First-principles data

PET-OMat-S (machine-learned potential) gives Ca3ZnAl3Ge2 in No. 189 a single-crystal elastic constant C44 of 49.95 GPa, a ν (Hill average) of 0.202, an aggregate compressional wave velocity VP of 5.493 km s⁻¹, an aggregate shear-wave velocity VS of 3.356 km s⁻¹ and a θD from the mean sound velocity of 399.0 K.